Calculated properties

compound & space group & case & theory & lowest optical phonon at the zone centre (negative if imaginary) [cm⁻¹] & mean electronic relative permittivity & long-wavelength refractive index (mean over directions) \\
\hline
LiNbO3-type ZnSnO3 & R3c & +1.5% uniaxial strain along [0001] & r2SCAN & 105.9 & 4.340 & 2.083 \\